Calculated properties

Q: What does r2SCAN shifted to the HSE06 gap give for ZrAlCuS$_{4}$ in Imma?
A: The refractive index at long wavelengths is 3.04, the electronic permittivity is 9.22, the refractive index at 589 nm is 3.12, the birefringence at long wavelengths is 0.295, the birefringence at 589 nm is 0.426 and the onset of direct absorption at 1 per μm is 0.93 eV.

Task: estimate the r2SCAN+rVV10 shifted to the HSE06 gap result for ordered Rb$_{0.5}$K$_{0.5}$ZnP in P$\bar{3}$m1.
Answer: refractive index at long wavelengths 2.60, electronic permittivity 6.74, refractive index at 589 nm 2.96, birefringence at long wavelengths 0.615, birefringence at 589 nm 0.925 and onset of direct absorption at 1 per μm 1.67 eV

Q: What does r2SCAN+rVV10 shifted to the HSE06 gap give for aurivilliusite (Hg$_{2}$OI)?
A: The refractive index at long wavelengths is 2.61, the electronic permittivity is 6.82, the refractive index at 589 nm is 3.03, the birefringence at long wavelengths is 0.466, the birefringence at 589 nm is 0.659 and the onset of direct absorption at 1 per μm is 1.99 eV.

Q: What does r2SCAN shifted to the HSE06 gap give for Mo$_{2}$Tl$_{3}$KO$_{8}$ in P$\bar{3}$m1?
A: The refractive index at long wavelengths is 2.02, the electronic permittivity is 4.09, the refractive index at 589 nm is 2.08, the birefringence at long wavelengths is 0.024, the birefringence at 589 nm is 0.023 and the Abbe number is 24.

Task: estimate the r2SCAN+rVV10 shifted to the HSE06 gap result for C8H18Cl2N2O2Zn in P-1.
Answer: refractive index at long wavelengths 1.61, electronic permittivity 2.60, refractive index at 589 nm 1.63, birefringence at long wavelengths 0.055, birefringence at 589 nm 0.057 and Abbe number 62

Task: estimate the r2SCAN shifted to the HSE06 gap result for BaK$_{5}$H$_{7}$ in Cmcm.
Answer: refractive index at long wavelengths 1.64, electronic permittivity 2.69, refractive index at 589 nm 1.69, birefringence at long wavelengths 0.022, birefringence at 589 nm 0.025 and Abbe number 18

Q: What does r2SCAN shifted to the HSE06 gap give for SnNiOS in P$\bar{1}$?
A: The refractive index at long wavelengths is 3.12, the electronic permittivity is 9.72, the refractive index at 589 nm is 4.18, the birefringence at long wavelengths is 0.327, the birefringence at 589 nm is 1.024 and the onset of direct absorption at 1 per μm is 1.94 eV.

Q: What does r2SCAN shifted to the HSE06 gap give for Pu$_{3}$BaK$_{4}$O$_{12}$ in Im$\bar{3}$m?
A: The refractive index at long wavelengths is 2.20, the electronic permittivity is 4.83, the refractive index at 589 nm is 2.76, the onset of direct absorption at 1 per μm is 2.21 eV, the calculated onset above band gap is 0.21 eV and the onset of direct absorption at 10 per μm is 2.24 eV.